First-principles data

[HSE06] O site occupied by H in a stack of amorphous ZrO₂ between two TiN(001) contacts with an extra 5.2 O per nm², 1.9 angstrom from the electrode's outer atomic plane at interface no. 1, bonding partners 1 Ti and 2 Zr, 8.6×10¹³ per square centimetre (remark: one site in one model; includes a wider rearrangement of the stack; not checked against measurements): E_form (E_F = electrode Fermi level, μ referenced to molecular H₂ and O₂) = 4.38 eV
[r2SCAN+rVV10] (101) surface of α-cristobalite SiO₂ with 4.9 Q³ silanols/nm², band of the symmetric Ru-C stretch of C bonded to O and Ru (one mode per cell) at the reacting site after the step O-H* + RuCpEt(CO)2 → O-Ru(C5H5)(CO)2* + C2H6, cell area 1.6 nm² (remark: not checked against measurements; the product may have lower forms; less sure, as it couples to atoms that were held): infrared intensity per cell for polarization perpendicular to the surface = 0.0 km/mol
[LDA on r2SCAN+rVV10 geometries] a shorted capacitor of polar (Pca21) ZrO2 (001) between Mo(110) electrodes, 8 cation planes thick, bcc Mo strained to fit the film, abrupt single-domain model, polarization counted from cubic fluorite, with 1/2 F added for each outermost cation at its top interface, polarized away from the top interface (remark: the same calculation in HSE06 missed its lab check): electron barrier height for polarization directed away from the interface = 1.18 eV, conduction-band offset from the electrode Fermi level (P toward the interface) = 1.14 eV, hole SBH at the interface on the tail side of the polarization vector = 2.63 eV, hole barrier Φ_h at the interface with positive bound polarization charge = 2.67 eV
[r2SCAN] SiGe (space group F-43m) doped with 7.3×10²⁰ cm⁻³ Mg occupying 3.12% of the Si sublattice, ordered alloy host, periodically repeated neutral impurities of -43m point symmetry, r2SCAN lattice of the dopant-free host (remark: not checked against measurements; the moment in the relaxation may come from a coarse k-mesh): total magnetic moment per dopant = 0.30 Bohr magnetons